Task: estimate the r2SCAN+rVV10 result for a top Zn atom (originally bonded to 3 O) carrying 2 Cl and 1 DME (the surface has 2 H on its O atoms; DME = 1,2-dimethoxyethane) on wurtzite-type ZnO(10-10), clean surface (periodic surface cell, 1.34 nm² in area) (remark: a state may be metastable).
Answer: atomic charge of Zn from Bader analysis 1.28 e, net Bader charge of all ligands -1.25 e, distance the Zn atom is displaced outwards 1.76 Å, shortest bond distance from the Zn atom to the surface 2.01 Å and remaining back-bond count of the Zn atom to the surface 2